Simulation summary

RuSc2Ca in P4/mmm; PET-OMat-S (machine-learned potential); elastic constant C44: 21.24 GPa; Poisson's ratio ν_H in the Hill approximation: 0.291; longitudinal acoustic velocity (polycrystalline average): 4.731 km s⁻¹; polycrystalline shear wave velocity: 2.570 km s⁻¹; Debye temperature from elastic wave velocities: 295.9 K
In2Al2AsSb3 in P3m1; PBEsol; elastic constant C44: 19.97 GPa; Poisson's ratio ν_H in the Hill approximation: 0.293; Vickers hardness H_V from an empirical formula: 3.667 GPa; longitudinal acoustic velocity (polycrystalline average): 4.090 km s⁻¹; polycrystalline shear wave velocity: 2.212 km s⁻¹; Debye temperature from elastic wave velocities: 235.8 K
AuTi4AsO2 in P-6m2; MACE-MPA-0 (machine-learned potential) (remark: doubtful: it relaxed to a cell whose proportions differ from the given one's by over 8%); elastic constant C44: 68.17 GPa; Poisson's ratio ν_H in the Hill approximation: 0.375; longitudinal acoustic velocity (polycrystalline average): 5.241 km s⁻¹; polycrystalline shear wave velocity: 2.347 km s⁻¹; Debye temperature from elastic wave velocities: 334.2 K
InHgPSe in R3m; PBEsol; elastic constant C44: 17.61 GPa; Poisson's ratio ν_H in the Hill approximation: 0.338; longitudinal acoustic velocity (polycrystalline average): 3.648 km s⁻¹; polycrystalline shear wave velocity: 1.803 km s⁻¹; Debye temperature from elastic wave velocities: 199.6 K